| Formula | Space group | Case | Method | Remark | Result |
|---|---|---|---|---|---|
| Au8Ag3In2 | Cmmm | - | HSE06 | - | density of states within about 0.4 eV of the Fermi level 0.272 states/eV per atom |
| CoSi | Pnma | (100) surface, 7.9 Å film | HSE06 | - | net magnetic moment 0.56 μB per atom |
| Ta₂Mn₃Ni | No. 166 | - | HSE12 | - | volume 12.8 Å³ per atom |
| Ba₂RhAuN | No. 123 | - | PBEsol+DMFT | - | largest lasting moment of a d shell in the paramagnet 0.050 μB; largest instantaneous moment of a d shell 1.127 μB; mass enhancement of the quasiparticles 1.040 |
| In₆GaP₇ | No. 146 | - | WC | - | calculated widest gap near the Fermi level 0.595 eV; calculated gap between filled and empty levels 0.595 eV |
| HfZrO | No. 14 | - | r²SCAN+SOC | - | density of states within about 0.4 eV of the Fermi level 0.358 states/eV per atom |
| Mg4Bi3 | I-43d | neutral Bi-on-Mg antisite, 28-atom cell, Bi-rich | LDA | doubtful: it includes the strain energy of another functional's geometry | formation energy 0.16 eV |
| Zr₈Ir₅RhCo₂ | No. 8 | - | r²SCAN+rVV10 | - | density of states within about 0.4 eV of the Fermi level 0.620 states/eV per atom; energy of mixing from Zr4Rh3Co and Zr4Ir3Co in the Pm structure -7.289 meV/atom |
| SiSn(001) | No. 95 | d_slab = 5.9 Å, hydrogen termination | MS-B86bl | - | ionization potential 5.23 eV |
| CoPdO₃ | No. 148 | neutral Co interstitial, 40 atoms per supercell | r2SCAN | - | largest shift of a host atom 0.386 Å |
| Ti2Pd3In | P-3m1 | Zr substituting for Ti (next to 3 In, 8 Pd and 3 Ti), 1 in 12 | LDA | doubtful: it includes the strain energy of another functional's geometry | substitution energy -0.27 eV |
| hexagonal perovskite barium nickelate | - | As atom occupying a Ni lattice site, 1 in every 6 substituted | r²SCAN+rVV10 | - | calculated widest gap near the Fermi level 1.339 eV; calculated gap between filled and empty levels 0.000 eV |